First-principles data

Task: estimate the transition-state theory with Eckart tunneling on PW6B95-D3(BJ)//ωB97X-D3(BJ) result for the gas-phase protolysis ScCp3 + HCOOH → Sc(HCOO)Cp2 + CpH (remark: the same calculation in ωB97M-V missed its lab check on rates; overstated, as the saddle lies below the reactants).
Answer: log10 k at 100 °C (high-pressure limit, k in cm³ molecule⁻¹ s⁻¹) -9.5, log10 k at 200 °C (high-pressure limit, k in cm³ molecule⁻¹ s⁻¹) -10.0, log10 k at 300 °C (high-pressure limit, k in cm³ molecule⁻¹ s⁻¹) -10.7 and log10 k at 400 °C (high-pressure limit, k in cm³ molecule⁻¹ s⁻¹) -11.1

Task: estimate the transition-state theory with Eckart tunneling on ωB97M-V//ωB97X-D3(BJ) result for the vapor-phase ligand metathesis of Si(OCH3)4 with Al(CH3)3 giving Si(CH3)(OCH3)3 and Al(CH3O)(CH3)2 (remark: not checked against measurements).
Answer: log10 k at 100 °C (high-pressure limit, k in cm³ molecule⁻¹ s⁻¹) -20.6, log10 k at 200 °C (high-pressure limit, k in cm³ molecule⁻¹ s⁻¹) -19.6, log10 k at 300 °C (high-pressure limit, k in cm³ molecule⁻¹ s⁻¹) -18.9 and log10 k at 400 °C (high-pressure limit, k in cm³ molecule⁻¹ s⁻¹) -18.4